## ordered Cd0.2Hg0.8Se0.4Te0.6 [I-4m2]
SG4 results
remark: without LO-TO splitting
highest Γ-point phonon frequency: 157 1/cm

## LaCuNiGe2 (lanthanum copper nickel germanide) [I-4m2]
MACE-MPA-0 (machine-learned potential) results
remark: without LO-TO splitting
highest Γ-point phonon frequency: 209 1/cm

## LiHfRhSn [F-43m]
DFT-HSE06 results
remark: without LO-TO splitting
highest Γ-point phonon frequency: 400 1/cm

## Hf2Ir2Co2InGa [P-4m2]
PET-OMat-S (machine-learned potential) results
remark: without LO-TO splitting
highest Γ-point phonon frequency: 200 1/cm

## Cd4ZnS3Te2 [Cm]
MACE-MPA-0 (machine-learned potential) results
remark: without LO-TO splitting
highest Γ-point phonon frequency: 257 1/cm

## LaPtGaN (lanthanum platinum gallium nitride) [P4/nmm]
PET-OMat-S (machine-learned potential) results
remark: without LO-TO splitting
highest Γ-point phonon frequency: 571 1/cm

## intermetallic Ni2AgCu2Al5 [C2/m]
SevenNet-0 (machine-learned potential) results
remark: without LO-TO splitting
highest Γ-point phonon frequency: 357 1/cm

## CeRuBiO [P4/nmm]
MACE-MPA-0 (machine-learned potential) results
remark: without LO-TO splitting
highest Γ-point phonon frequency: 319 1/cm

## arsenous chloride [R-3], at 8 GPa
r2SCAN+D3(BJ) results
remark: without LO-TO splitting
highest Γ-point phonon frequency: 383 1/cm

## YSiGe [P63/mmc]
PET-OMAD-S (machine-learned potential) results
remark: without LO-TO splitting
highest Γ-point phonon frequency: 313 1/cm

## K2AgBr7 (potassium silver bromide) [I4/mmm]
DFT-PBEsol results
remark: without LO-TO splitting
highest Γ-point phonon frequency: 254 1/cm

## KVN2 (potassium vanadium nitride) [Fd-3m]
DFT-r2SCAN results
remark: without LO-TO splitting
highest Γ-point phonon frequency: 1093 1/cm

## Ta3Si4Ge2 [C2]
PET-OMAD-S (machine-learned potential) results
remark: without LO-TO splitting
highest Γ-point phonon frequency: 385 1/cm

## intermetallic AgBi2 [P-3m1]
vdW-DF2 results
remark: without LO-TO splitting
highest Γ-point phonon frequency: 87 1/cm

## C16H6F4N2O2 [P2_1/c], at 4 GPa
HSE06+D3(BJ) results
remark: doubtful: the cell isn't fully relaxed; without LO-TO splitting
highest Γ-point phonon frequency: 3478 1/cm

## Zn3Cu2O5 (zinc copper oxide) [Immm]
SevenNet-l3i5 (machine-learned potential) results
remark: without LO-TO splitting
highest Γ-point phonon frequency: 753 1/cm